DFT results

We ran HSE06 on Zn substituting for Cu in Pd5Cu2Sb (Fmmm) (1 in 8) and found that its density of states within about 0.4 eV of the Fermi level is 0.295 states/eV per atom.
When the (100) surface of tetragonal Fe₄Co₃Pd (I4/mmm) (5.8 Å thin film) is calculated with r2SCAN, the density of states within about 0.2 eV of the Fermi level is 0.512 states/eV per atom, the spin polarisation near the Fermi level is -65.75 % and the largest spin moment on one atom is 3.274 μB.
We ran r2SCAN on Sc4PTeS2 (Imma) and found that its volume is 20.3 Å³/atom.
We ran r2SCAN on a neutral Zn-site vacancy (VZn) (3-fold site) in orthorhombic Ba₃Zn₄Si₄ (Immm) (supercell size: 33 atoms) and found that its mean outward shift of the defect site's first shell of neighbours is 0.159 Å and its largest shift of a host atom is 0.223 Å.
When Cd3HgO4 (Pmn21) is calculated with HISS, the calculated band gap is 1.32 eV.
When a neutral Hf-site vacancy (VHf) in trigonal Hf₆N₂O (P3̄1m) (supercell size: 27 atoms) is calculated with r2SCAN-L, the density of states within about 0.4 eV of the Fermi level is 0.614 states/eV per atom.
We ran HSE06 on the (110) surface of orthorhombic YAlC (Cmcm) (6.5 Å thin film) and found that its density of states within about 0.2 eV of the Fermi level is 0.172 states/eV per atom.
When Y3IrO7 (Cmcm) is calculated with HISS, the largest spin moment on one atom is 1.149 μB.
We ran PBEsol+D3(BJ) on the (100) surface of tetragonal AlSb (P4₂/mnm) (7.5 Å thin film) and found that its electron affinity is 4.40 eV. Experiment gives AlSb (zincblende, F-43m) an electron affinity of 3.65 eV.
When the (112̄0) surface of trigonal PtCoGe (P3m1) (8.1 Å thin film) is calculated with HSE12s, the net moment is 0.67 μB/atom.
When orthorhombic TaAsTe (Immm) is calculated with PET-OMAD-S (machine-learned potential), the volume is 20.5 Å³/atom.
When the (110) surface of orthorhombic MgCu₂SiS₂Se₂ (Fmm2) (13.8 Å thin film) is calculated with N12-SX, the calculated band gap is 2.20 eV.